Calculations on the neutral H interstitial (H_i) in Ca2Pt4NiGe3 (calcium platinum nickel germanide) in P-4m2, No. 115 (calculated in a cell of 30 atoms) with optPBE-vdW yield a mean density of states in a window of roughly ±0.4 eV centred on E_F of 0.578 states/eV per atom.
Calculations on Cl2CsFHg(010) surface in P2_1/m, No. 11 (t_film = 4.5 Å) with DFT-HSE06 (remark: doubtful: the cells may differ in a second way, such as a distortion that only some of them made, so their differences needn't come from the stated change) yield an ionization energy of 7.42 eV.
Calculations on Mg2Hf2Ti intermetallic in I4/mmm, No. 139 with DFT-r2SCAN yield a mean density of states in a window of roughly ±0.2 eV centred on E_F of 0.647 states/eV per atom.
With SG4, we obtain for a (11-20) slab of YZrB4 (yttrium zirconium boride) in P6/mmm, No. 191 (t_film = 4.8 Å) an electron work function of 3.48 eV.
With r2SCAN+D3(BJ), we obtain for Mg4AlGa3S10 (magnesium aluminum gallium sulfide) in Cm, No. 8 a calculated density of 3.059 g/cm³, an average nearest-neighbour interatomic distance of 2.328 Å, a length of lattice vector a of 30.98 Å, a lattice parameter b of 3.679 Å, a cell parameter along the c axis of 6.363 Å and a conventional-cell β of 101.8 °.
Calculations on substitutional Cd on the In site (Cd_In) in Ga3InP3Sb in Pm, No. 6 (sublattice concentration 1/4) with DFT-HSE06 (remark: doubtful) yield a substitution energy E_sub of 0.93 eV.
With DFT (LDA), we obtain for the (110) surface of Hf3TaRh2 in P4/mmm (9.2 Å film) a mean density of states in a window of roughly ±0.2 eV centred on E_F of 0.809 states/eV per atom.
Calculations on CoGe2PdSi2(11-20) surface in R3m, No. 160 (t_film = 5.9 Å) with DFT-r2SCAN yield a mean density of states in a window of roughly ±0.2 eV centred on E_F of 0.488 states/eV per atom.
With DFT-r2SCAN, we obtain for Ta substituting for Sc in ScZr2In3 in Cmmm (1 in 6) a mean density of states in a window of roughly ±0.4 eV centred on E_F of 0.674 states/eV per atom.
With DFT-PBEsol, we obtain for C2N3OZr6 in C2/m, No. 12 a ΔH_f of -1.79 eV atom⁻¹.
With DFT-r2SCAN, we obtain for RbGaF3 (rubidium gallium fluoride) in P-1, No. 2 an atomic volume of 18.9 Å³ per atom.
Calculations on In substituting for Al (site 2 of 2) in MgZr12Al3 in P4/mmm (1 in 6) with DFT-PBEsol yield a substitution energy E_sub of 0.11 eV.
Calculations on the (100) surface of InAlAsSb in Pmn21 (10.8 Å film) with SG4 yield an electron affinity χ of 3.76 eV.
With DFT-PBEsol, we obtain for La2PPt2Sb in P3m1, No. 156 an atomic volume of 22.7 Å³ per atom.
Calculations on substitutional Si on the O site (Si_O) in CdIn2O4 (cadmium indium oxide) in I4_1/amd, No. 141 (sublattice concentration 1/16) with TASK yield a total spin magnetic moment of the cell of 2 μB and a maximum atom-resolved spin moment of 0.501 μB.
With DFT-PBEsol, we obtain for a thin (110)-oriented layer of Fe4PtNi intermetallic (slab thickness of about 8 Å, surface indexed in the ordered cell) a theoretical energy band gap of 0.00 eV.